First-principles data

1. low-density amorphous structure of InGaZnO4 at 5.24 grams per cubic centimetre, O atom (bonded to 3 In and 1 Ga; to 3 In without the defect; 3.69 Å from the defect) at interstitial H (charge -1; as a hydroxyl; nearest metals In at 2.6 Å, Zn at 2.6 Å, Ga at 3.0 Å, Ga at 3.0 Å and Ga at 3.1 Å): r2SCAN (remark: such values missed their lab check; a learned potential made the glass; metals trap two of the electrons, and in HSE06 such forms are almost never as stable as charge +1) ¹⁷O quadrupole coupling constant (C_Q) 2.21 MHz, EFG asymmetry parameter η 0.42